Calculated properties

When Bi2InAlSe6 [No. 160] is calculated with optB86b-vdW, the ΔHf is -0.48 eV/atom.